{"compound": "Mg2ScO2(BO3)", "space_group": "Pbam", "system": "hole transport", "method": "HSE06 + SOC", "thermopower S with 1e+18 carriers/cm³ at 600 K [μV/K]": 763, "thermopower S with 1e+19 carriers/cm³ at 600 K [μV/K]": 564, "thermopower S with 1e+20 carriers/cm³ at 600 K [μV/K]": 367, "thermopower S with 1e+21 carriers/cm³ at 600 K [μV/K]": 179}
{"compound": "SrAgSeF", "space_group": "P4/nmm", "method": "r2SCAN", "ε_s": 15.2}
{"compound": "copper rhodium tin selenide (CuRhSnSe4)", "space_group": "Imma", "method": "r2SCAN", "mean on-site interatomic force constant (IFC) for Cu [N/m]": 54, "mean on-site interatomic force constant (IFC) for Rh [N/m]": 231, "mean on-site interatomic force constant (IFC) for Sn [N/m]": 161, "mean on-site interatomic force constant (IFC) for Se [N/m]": 143}
{"compound": "SrAg2P4O12", "space_group": "P4/nbm", "method": "r2SCAN", "remark": "without LO-TO splitting", "highest phonon wavenumber at q = 0 (without LO–TO splitting) [cm-1]": 1253}
{"compound": "zinc scandium gallium oxide (ZnScGaO4)", "space_group": "R3m", "method": "r2SCAN", "square root of the c-axis mean-square displacement (MSD) of Zn at 298 K [Å]": 0.076, "square root of the mean-square displacement (MSD) of Zn along an axis normal to c at 298 K [Å]": 0.080, "square root of the c-axis mean-square displacement (MSD) of Sc at 298 K [Å]": 0.093, "square root of the mean-square displacement (MSD) of Sc along an axis normal to c at 298 K [Å]": 0.062, "square root of the c-axis mean-square displacement (MSD) of Ga at 298 K [Å]": 0.065, "square root of the mean-square displacement (MSD) of Ga along an axis normal to c at 298 K [Å]": 0.061}
{"compound": "zinc tin selenide (Zn2SnSe4)", "space_group": "I-42m", "method": "r2SCAN+rVV10", "vibrational free energy F_vib at T = 50 K [meV per atom]": 27, "vibrational free energy F_vib at T = 100 K [meV per atom]": 21, "vibrational free energy F_vib at T = 200 K [meV per atom]": -1, "vibrational free energy F_vib at T = 298 K [meV per atom]": -35, "vibrational free energy F_vib at T = 600 K [meV per atom]": -183, "vibrational free energy F_vib at T = 1000 K [meV per atom]": -437}
{"compound": "copper magnesium tin telluride (Cu2MgSnTe4)", "space_group": "I-42m", "method": "HSE06 + SOC", "intrinsic σ/τ along the a axis at 600 K [×10¹⁸ per Ω m s]": 0.0038, "intrinsic σ/τ along the a axis at 900 K [×10¹⁸ per Ω m s]": 0.079, "undoped electrical conductivity over relaxation time along the c axis at 600 K [×10¹⁸ per Ω m s]": 0.0033, "undoped electrical conductivity over relaxation time along the c axis at 900 K [×10¹⁸ per Ω m s]": 0.064}
{"compound": "full-Heusler YPd2Pb", "method": "r2SCAN", "rms atomic displacement of yttrium per Cartesian direction at 0 K [Å]": 0.042, "rms atomic displacement of palladium per Cartesian direction at 0 K [Å]": 0.053, "rms atomic displacement of lead per Cartesian direction at 0 K [Å]": 0.035}
{"compound": "AgCuZnSnTe4", "space_group": "I-4", "method": "HSE06 + SOC", "a-axis Seebeck coefficient α_a (undoped, T = 300 K) [μV/K]": -267, "a-axis Seebeck coefficient α_a (undoped, T = 600 K) [μV/K]": -143, "a-axis Seebeck coefficient α_a (undoped, T = 900 K) [μV/K]": -103, "undoped thermopower at 300 K with ∇T along c [μV/K]": -216, "undoped thermopower at 600 K with ∇T along c [μV/K]": -70, "undoped thermopower at 900 K with ∇T along c [μV/K]": -10}
{"compound": "SrSi7P10", "space_group": "P1", "method": "r2SCAN", "ε_s": 16.6}
{"compound": "HoP5", "space_group": "P21/m", "method": "r2SCAN + SOC", "remark": "The undoped crystal's own electrons and holes change the coefficient by 10 μV/K or more up to 10¹⁹ per cm³ at 600 K and up to 10²⁰ at 900 K, and the second set's often at heavier doping and lower temperature too. Those values, of which some even have their sign reversed, hang on the gap, and on giving electrons and holes the same relaxation time. r2SCAN usually makes a gap too narrow. In the DFT code and without spin-orbit coupling, HSE06 gives these bands a gap of 0.67 eV", "Seebeck coeff. (intrinsic, 3rd most conductive direction, 300 K) [μV/K]": 168, "Seebeck coeff. (intrinsic, 3rd most conductive direction, 600 K) [μV/K]": 56, "Seebeck coeff. (intrinsic, 3rd most conductive direction, 900 K) [μV/K]": 2}
{"compound": "YAlO3", "space_group": "R-3c", "method": "r2SCAN", "ε_s": 42.8, "measured": "YAlO3 (orthorhombic, Pnma): static permittivity = 16 (at 1 MHz)"}
{"compound": "barium copper uranium oxide (Ba2CuUO6)", "space_group": "I4/mmm", "method": "r2SCAN", "remark": "has imaginary modes; without LO-TO splitting", "highest phonon wavenumber at q = 0 (without LO–TO splitting) [cm-1]": 734}
{"compound": "Ca2Mg(PO4)2·2H2O", "space_group": "P-1", "method": "r2SCAN", "rms atomic displacement of calcium per Cartesian direction at 0 K [Å]": 0.050, "rms atomic displacement of magnesium per Cartesian direction at 0 K [Å]": 0.052, "rms atomic displacement of hydrogen per Cartesian direction at 0 K [Å]": 0.124, "rms atomic displacement of phosphorus per Cartesian direction at 0 K [Å]": 0.040, "rms atomic displacement of oxygen per Cartesian direction at 0 K [Å]": 0.058}
{"compound": "zinc silicate phase III", "method": "r2SCAN", "vibrational free energy F_vib at T = 50 K [meV per atom]": 79, "vibrational free energy F_vib at T = 100 K [meV per atom]": 77, "vibrational free energy F_vib at T = 200 K [meV per atom]": 69, "vibrational free energy F_vib at T = 298 K [meV per atom]": 53, "vibrational free energy F_vib at T = 600 K [meV per atom]": -28, "vibrational free energy F_vib at T = 1000 K [meV per atom]": -189}
{"compound": "indium aluminum phosphide (In2AlP3)", "space_group": "I-4m2", "system": "at 300 K", "method": "r2SCAN", "a-axis phonon thermal conductivity κ_ph [W/m·K]": 38, "lattice contribution to the b-axis thermal conductivity [W/m·K]": 38, "LTC along the c-axis [W/m·K]": 26}